First-principles data

1. unsaturated bond on a Ge atom bonded to three other Ge atoms, close to the interface of SiO₂ on Ge(001), 1.1 Å into the Ge from interface 2, total charge 0, reaction: Ge• + H2O → Ge-OH + H: LC-ωPBE (remark: one path at one site in one model; the released atom ends up bonded, not free; not checked against measurements) EIS relative to neutral DB + H₂O(g) -0.22 eV, final-state energy, EFS, with the bare neutral dangling bond and H₂O in the gas phase as the energy zero 0.76 eV
2. Si₂Ge≡Ge• centre near the SiO₂/relaxed Si₀.₂₅Ge₀.₇₅(001) interface, 0.9 Å into the Si0.25Ge0.75 from interface 1, total charge 0, reaction: Ge• + H2O → Ge-OH + H: HISS (remark: one path at one site in one model; the released atom ends up bonded, not free; not checked against measurements) EIS relative to neutral DB + H₂O(g) -0.07 eV, transition-state energy relative to the isolated neutral dangling bond and gas-phase H₂O 1.22 eV